At the PBE0-D3(BJ)//ωB97X-D3(BJ) level, the gas-phase dissociative ionization e⁻ + GeCl2(OMe) → GeCl(OMe)⁺ + Cl + 2 e⁻ (remark: not checked against measurements) shows a thermochemical threshold Eth(0 K) of 11.48 eV.

At the B2GP-PLYP-D3(BJ)//ωB97X-D3(BJ) level, the gas-phase dissociative electron attachment e⁻ + NiOF → NiO + F⁻ (remark: not checked against measurements; the double hybrid and the other functionals disagree; spin-contaminated) shows a thermochemical threshold Eth(0 K) of 2.24 eV.